First-principles data

According to r²SCAN, Sr2Ag4In3 [Cmce] has a ⟨V_Bader⟩(Sr) of 20.4 Å^3, a ⟨V_Bader⟩(Ag) of 25.3 Å^3 and a ⟨V_Bader⟩(In) of 26.1 Å^3.
According to r2SCAN+U, CrIrSbO6 [P42nm] has a ⟨V_Bader⟩(Cr) of 7.6 Å^3, a ⟨V_Bader⟩(Ir) of 12.1 Å^3, a ⟨V_Bader⟩(Sb) of 9.2 Å^3 and a ⟨V_Bader⟩(O) of 11.4 Å^3.
According to r²SCAN, Hf₂TiAu [P4/mmm] has a ⟨V_Bader⟩(Hf) of 19.9 Å^3, a ⟨V_Bader⟩(Ti) of 14.3 Å^3 and a ⟨V_Bader⟩(Au) of 23.9 Å^3.
According to r²SCAN, Cr₂NiRh₂ [C2/m] has a ⟨V_Bader⟩(Cr) of 10.3 Å^3, a ⟨V_Bader⟩(Ni) of 11.9 Å^3 and a ⟨V_Bader⟩(Rh) of 16.0 Å^3.
At the r2SCAN+rVV10 level, Rb₅LaO₄ [Pmmn] shows a ⟨V_Bader⟩(Rb) of 28.0 Å^3, a ⟨V_Bader⟩(La) of 24.4 Å^3 and a ⟨V_Bader⟩(O) of 21.7 Å^3.
According to r²SCAN, Gd₅Ru₂ [C2/c] has a ⟨V_Bader⟩(Gd) of 23.6 Å^3 and a ⟨V_Bader⟩(Ru) of 34.1 Å^3.
At the r²SCAN level, KAg₂SnF₈ [P2/m] shows a ⟨V_Bader⟩(K) of 18.5 Å^3, a ⟨V_Bader⟩(Ag) of 18.7 Å^3, a ⟨V_Bader⟩(Sn) of 9.3 Å^3 and a ⟨V_Bader⟩(F) of 14.7 Å^3.
According to r²SCAN, Pr₂Ni₁₂As₇ [P6̄] has a ⟨V_Bader⟩(Pr) of 18.4 Å^3, a ⟨V_Bader⟩(Ni) of 11.7 Å^3 and a ⟨V_Bader⟩(As) of 16.7 Å^3.
At the r²SCAN level, 6H perovskite NaBa₃Os₂O₉ shows a ⟨V_Bader⟩(Na) of 7.0 Å^3, a ⟨V_Bader⟩(Ba) of 22.9 Å^3, a ⟨V_Bader⟩(Os) of 10.0 Å^3 and a ⟨V_Bader⟩(O) of 13.3 Å^3.
At the r²SCAN level, TlLu2F7 [Cmmm] shows a ⟨V_Bader⟩(Tl) of 31.0 Å^3, a ⟨V_Bader⟩(Lu) of 11.4 Å^3 and a ⟨V_Bader⟩(F) of 15.5 Å^3.
According to r2SCAN+rVV10, C₁₂H₁₁Br₂HgN₉O [P1̄] has a ⟨V_Bader⟩(Hg) of 23.6 Å^3, a ⟨V_Bader⟩(C) of 9.1 Å^3, a ⟨V_Bader⟩(O) of 21.3 Å^3, a ⟨V_Bader⟩(N) of 13.0 Å^3, a ⟨V_Bader⟩(H) of 5.5 Å^3 and a ⟨V_Bader⟩(Br) of 40.0 Å^3.
According to r²SCAN, Sc₈GeSe₄S₃ [R3̄m] has a ⟨V_Bader⟩(Sc) of 11.2 Å^3, a ⟨V_Bader⟩(Ge) of 29.0 Å^3, a ⟨V_Bader⟩(Se) of 29.1 Å^3 and a ⟨V_Bader⟩(S) of 25.4 Å^3.
At the r²SCAN level, Sr₂CaMg₉ [R3̄m] shows a ⟨V_Bader⟩(Sr) of 24.1 Å^3, a ⟨V_Bader⟩(Ca) of 19.1 Å^3 and a ⟨V_Bader⟩(Mg) of 31.1 Å^3.
At the r2SCAN+rVV10 level, Na₂Cd₂Se₂S [C2/m] shows a ⟨V_Bader⟩(Na) of 10.4 Å^3, a ⟨V_Bader⟩(Cd) of 21.2 Å^3, a ⟨V_Bader⟩(Se) of 40.2 Å^3 and a ⟨V_Bader⟩(S) of 35.8 Å^3.
At the r²SCAN level, ordered CaMg₀.₅Zn₃.₅ [P4̄m2] shows a ⟨V_Bader⟩(Ca) of 14.8 Å^3, a ⟨V_Bader⟩(Mg) of 7.8 Å^3 and a ⟨V_Bader⟩(Zn) of 22.3 Å^3.
At the r²SCAN level, Pt₅Cu₂Si [Pbam] shows a ⟨V_Bader⟩(Pt) of 16.9 Å^3, a ⟨V_Bader⟩(Cu) of 9.8 Å^3 and a ⟨V_Bader⟩(Si) of 8.0 Å^3.
According to r2SCAN+rVV10, NaCdBi [P6₃mc] has a ⟨V_Bader⟩(Na) of 10.1 Å^3, a ⟨V_Bader⟩(Cd) of 27.7 Å^3 and a ⟨V_Bader⟩(Bi) of 44.6 Å^3.
At the r²SCAN level, VPd₂Cu₂ [C2/m] shows a ⟨V_Bader⟩(V) of 10.0 Å^3, a ⟨V_Bader⟩(Pd) of 16.3 Å^3 and a ⟨V_Bader⟩(Cu) of 12.0 Å^3.
According to r2SCAN+rVV10, Cs₂Ag₂SnS₄ [P4₂/mcm] has a ⟨V_Bader⟩(Cs) of 37.4 Å^3, a ⟨V_Bader⟩(Ag) of 22.6 Å^3, a ⟨V_Bader⟩(Sn) of 16.3 Å^3 and a ⟨V_Bader⟩(S) of 31.5 Å^3.
According to r²SCAN, SrCa₂Au₃ [Cmmm] has a ⟨V_Bader⟩(Sr) of 18.6 Å^3, a ⟨V_Bader⟩(Ca) of 14.1 Å^3 and a ⟨V_Bader⟩(Au) of 34.0 Å^3.
According to r²SCAN, CuGa2Se4 [I-42m] has a ⟨V_Bader⟩(Cu) of 15.0 Å^3, a ⟨V_Bader⟩(Ga) of 14.4 Å^3 and a ⟨V_Bader⟩(Se) of 29.9 Å^3.
According to r²SCAN, SrCaCu₄Ge₂ [P6̄m2] has a ⟨V_Bader⟩(Sr) of 20.4 Å^3, a ⟨V_Bader⟩(Ca) of 14.9 Å^3, a ⟨V_Bader⟩(Cu) of 17.8 Å^3 and a ⟨V_Bader⟩(Ge) of 24.1 Å^3.
According to r²SCAN, La₃Au₄Ge₂ [C2/m] has a ⟨V_Bader⟩(La) of 21.8 Å^3, a ⟨V_Bader⟩(Au) of 26.2 Å^3 and a ⟨V_Bader⟩(Ge) of 23.2 Å^3.
According to r²SCAN, GdRhTe [F4̄3m] has a ⟨V_Bader⟩(Gd) of 17.8 Å^3, a ⟨V_Bader⟩(Rh) of 21.5 Å^3 and a ⟨V_Bader⟩(Te) of 30.7 Å^3.